DFT-PBE predicts that ordered Ge0.75Sn0.25 (P-4m2) (+2.4% uniaxial strain along [110], other dimensions held) has a DOS near EF (about ±0.2 eV) of 0.075 states/eV per atom, a total energy per atom referenced to zero strain of 3.815 meV atom⁻¹ and a uniaxial stress σ (positive in tension) of 1.967 GPa.
DFT (LDA) gives VSnS4 (P2/m) (+1.6% uniaxial strain along [001], other dimensions held) a DOS near EF (about ±0.2 eV) of 0.468 states/eV per atom, a spin polarisation in the vicinity of the Fermi level of 32.74 %, a maximum spin magnetic moment on a single atom of 0.714 μ_B, a total energy per atom referenced to zero strain of 2.378 meV atom⁻¹ and a uniaxial stress σ (positive in tension) of 2.441 GPa.